Computed values

tetragonal HfTaSe (#129), neutral selenium self-interstitial, calculated in a cell of 24 atoms / HSE06+D3(BJ) / N(E) within ~0.4 eV of E_F 0.230 states/eV per atom
trigonal TaNbN2 (#164) / SevenNet-l3i5 (machine-learned potential) / ΔH_f -1.0 eV per atom
monoclinic LaBiO2Te (#11) / DFT-PBEsol / theoretical band gap 1.4 eV
hexagonal CaMg3 (10-11) (#194), 3.9 Å thick film / DFT-PBEsol (remark: doubtful) / N(E) within ~0.2 eV of E_F 0.798 states/eV per atom